OsAl [Pm-3m], H trapped at a vacancy of Al, H next to 1 Os and 3 Al, one Os atom moved from its own site to a site of Al / r2SCAN meta-GGA / minimum H-Os distance: 1.66 Å / minimum H-Al distance: 2.13 Å / d(H–V_Os) with the vacancy at the nearest ideal Os site: 1.31 Å
reduced-density amorphous InGaZnO4 (ρ = 4.75 g cm⁻³), Ga atom (with a share of the trapped electrons; neighbours O at 1.82, 1.85 and 1.88 Å; nearest metal In at 2.65 Å; 1.9 Å from the defect) at an O vacancy holding one H (charge -1; as H on metal; the missing O was bonded to 2 In and 1 Ga; nearest metals Ga at 1.9 Å, In at 2.0 Å, In at 2.2 Å, Zn at 3.3 Å and Zn at 3.4 Å) / r2SCAN meta-GGA (remark: such values missed their lab check; a learned potential made the glass; the structure isn't a minimum in HSE06; metals trap two of the electrons, and in HSE06 such forms are almost never as stable as charge +1) / C_Q (e²qQ/h) of ⁷¹Ga: 11.1 MHz / η_Q: 0.64
CH2CHCH_ad → CHCHCH_ad + H_ad on RhSi(011) (MnP-type, Si-terminated, axes b < a < c) / rev-vdW-DF2 (remark: this method missed its lab check) / E_a from the adsorbed reactant: 0.70 eV
SiBr2CH3 adsorbed on the Si-terminated NbSi2(10-12) surface / r2SCAN+rVV10//rev-vdW-DF2 (remark: the same calculation in rev-vdW-DF2 missed its lab check; some starts fell apart, so it may be short-lived) / reaction energy of formation from gaseous CH4, SiH4, HBr and H2: -2.39 eV
aqueous reaction H2O2 + H15FOSi10 (SMILES O[Si]1(F)[SiH]2[SiH2][SiH]3[SiH2][SiH]([SiH2]2)[SiH2][SiH]1[SiH2]3) → H2O + H15FO2Si10 (SMILES O[Si]1(F)O[SiH]2[SiH2][SiH]3[SiH2][SiH]([SiH2]2)[SiH2][SiH]1[SiH2]3), undissociated solutes at 1 mol L⁻¹ in pure water, no explicit solvent molecules / PBE0-D3(BJ)/SMD//B3LYP-D4 (remark: checked against only a few measurements) / G(products) − G(reactants) at 25 °C: -491.8 kJ mol⁻¹
an isolated pair of neutral Al and Sn atoms, lowest electronic state found, the interaction energy over the bare nuclei's repulsion / scalar-relativistic r2SCAN (remark: not checked against measurements) / screening function at r = 0.6 Å: 0.0458 / screening function at r = 0.7 Å: 0.0332 / screening function at r = 0.8 Å: 0.0237 / screening function at r = 0.9 Å: 0.0165 / screening function at r = 1 Å: 0.0115 / screening function at r = 1.1 Å: 0.00820
the gas-phase reaction Sn(dmamp)2 → Sn(dmamp) + dmamp, dmamp: 1-dimethylamino-2-methyl-2-propoxo / ωB97M-V//PBE0-D3(BJ) (remark: not checked against measurements) / bond dissociation enthalpy (BDE) at 298 K: 395.8 kJ mol⁻¹ / ΔG (298 K, 1 bar): 328 kJ mol⁻¹ / ΔG (500 K, 1 bar): 279 kJ mol⁻¹ / ΔG (700 K, 1 bar): 231 kJ mol⁻¹
Si0.5Ge0.5(100)-(2×1), with one H on each dimer atom, band of the Ge-H stretch of GeH bonded to Ge and two Si (2 modes per cell), 1.2 nm² cell / DFT (PBEsol) (remark: not checked against measurements; one random arrangement of the alloy) / out-of-plane IR intensity per cell: 24 km/mol
HF-adsorbed Ge(100) (θ = 0.8 HF/nm², clean starting surface: p(2×2), buckled dimers), surface area of 1.28 nm² per cell / rev-vdW-DF2//r2SCAN+rVV10 (remark: r2SCAN+rVV10 missed its lab check on level shifts) / modification-induced vacuum level shift, measured against the potential deep inside the slab: 0.30 eV
unsupported (100) nanosheet comprising 6 cationic layers of orthorhombic Pca21-Hf0.5Zr0.5O2, polar direction c, Hf/Zr/Hf/Zr plane sequence, each surface loses 1 O and gains as many NH per 26 Å² cell / HSE06 on r2SCAN+rVV10 geometries (remark: not checked against measurements; sensitive to the arrangement of H) / vacuum level difference between the polar faces (positive minus negative): -0.22 eV / shift in bulk-based ionization potential from the bare-slab value (averaged over both surfaces): -1.06 eV
Pt [Fm-3m], B_i migration / PBEsol on rescaled r2SCAN geometries (remark: the same calculation in r2SCAN missed its lab check on diffusivities; run without spin, though r2SCAN would give the crystal moments) / classical energy barrier to three-dimensional migration (no ZPE): 1.34 eV / 3D diffusion barrier with r2SCAN zero-point correction: 1.33 eV
hcp-Ti(0001)/bcc-Mo(110) interface, the lowest in energy of 3 small samples, listed from the bottom up, matched at 14:15 surface cells, strained by up to 0.7%, close-packed rows parallel, with about 50% of the atoms exchanged at random between the two interfacial planes / DFT (PBEsol) (remark: the same calculation in r2SCAN missed its lab check; the mixing is imposed, and needn't be stable) / work of adhesion W_ad of the Ti (lower)/Mo (upper) interface, including the energy of unmixing: 5.70 J m⁻²
Mo(110) with one threefold-site O atom per two top-layer Mo atoms (2×1 periodicity), surface Mo atom (bonded to O and 10 Mo, and to O of the adsorbate; 1.1 Å below the adsorbate-free surface's top heavy atom) beside intact adsorbed BuOH, coverage 0.89 × 10¹⁴ cm⁻² / r2SCAN on r2SCAN+rVV10 geometries / ground-state q_Bader(Mo): 0.52 e / Mo Bader charge (core-hole state, incl. hole charge): 0.09 e
GaN with dual cation substitution by Ca (16.7%) and Ge (16.7%) in the layered-hexagonal (h-BN-type) phase, layers held planar, stress-free, Ga32Ca8Ge8N48 SQS supercell, one configuration / r2SCAN+rVV10 / volume per cation site: 23.49 Å^3 / c-to-a ratio: 1.352
bare tungsten(110), reaction HfI4 → HfI3* + I* at a full inhibitor layer of bis(dimethylamino)dimethylsilane (bound by SiMe2(NMe2)2 → SiC4H12N* + C2H6N*; 1.3 per nm²), A = 1.48 nm² per cell / rev-vdW-DF2//r2SCAN+rVV10 (remark: not checked against measurements; the inhibitors move aside, over an unknown barrier; the top may be a constrained point on the way into the layer) / ΔE‡ relative to the separated reactants: 0.75 eV / change in transition-state energy on inhibition, inhibited minus uninhibited, most favourable site on each surface: 5.46 eV
Zr-substituted perovskite BaTiO3 (3 Zr on Ti sites per 8 formula units), Cm (No. 8), single SQS cell at zero stress, a ≤ b ≤ c in the pseudocubic setting / r2SCAN+rVV10 (remark: this method missed its lab check; the cell is polar, so this may be a frozen ferroelectric's response) / ω_soft (E ∥ a): 148 1/cm / soft-mode frequency along the b axis: 125 1/cm / polar soft-mode frequency ω_SM along c: 125 1/cm / fractional soft-mode contribution to ε_ion along a: 0.37 / relative contribution of the soft mode to the lattice dielectric constant along b: 0.12 / c-axis soft-mode contribution normalized to the c-axis ionic dielectric constant: 0.12